HSE gives an As-on-Si substitution (As_Si) in beta-Si3N4 (charge 0, spin 1/2, about Cs symmetry, nucleus: Si with 4 N at 1.73 Å, 3.13 Å from the atom with the most spin) (remark: this charge is never the stable one; the isotropic part lacks core polarization) a smallest-magnitude principal value of the ²⁹Si hyperfine tensor of -16.1 MHz, an intermediate-magnitude principal value of the ²⁹Si hyperfine tensor of -16.2 MHz and a largest-magnitude principal value of the ²⁹Si hyperfine tensor of -20.7 MHz.
HSE predicts that the H-Au pair (H_i–Au_Si) in diamond cubic Si (charge +1, spin 1/2, about C1 symmetry, nucleus: Si with 4 Si at 2.35 to 2.36 Å, 3.8 Å from the atom with the most spin) (remark: the isotropic part lacks core polarization) has a smallest-magnitude principal value of the ²⁹Si hyperfine tensor of -12.4 MHz, an intermediate-magnitude principal value of the ²⁹Si hyperfine tensor of -12.9 MHz and a largest-magnitude principal value of the ²⁹Si hyperfine tensor of -26.7 MHz.
HSE predicts that the F-P pair (F_i–P_Si) in α-quartz SiO2 (space group No. 154) (charge +1, spin 1/2, about C1 symmetry, nucleus: Si with 4 O at 1.59 to 1.68 Å, 1.68 Å from the atom with the most spin) (remark: HSE06, which gave the structure, may spread the hole too far; the isotropic part lacks core polarization) has a smallest-magnitude principal value of the ²⁹Si hyperfine tensor of 23.0 MHz, an intermediate-magnitude principal value of the ²⁹Si hyperfine tensor of 26.0 MHz and a largest-magnitude principal value of the ²⁹Si hyperfine tensor of 26.2 MHz.
HSE gives the vacancy-Ti pair (V_Si–Ti_Si) in 4H-SiC (4H polytype, charge -2, spin 1, on the hexagonal site of Si and the quasi-cubic site of Si, about Cs symmetry, nucleus: Si with 4 C at 1.83 to 1.91 Å, 1.83 Å from the atom with the most spin, mean of 2 alike, the 2nd highest in isotropic coupling's size of 3 such) (remark: the isotropic part lacks core polarization) a smallest-magnitude principal value of the ²⁹Si hyperfine tensor of 12.0 MHz, an intermediate-magnitude principal value of the ²⁹Si hyperfine tensor of 12.9 MHz and a largest-magnitude principal value of the ²⁹Si hyperfine tensor of 13.6 MHz.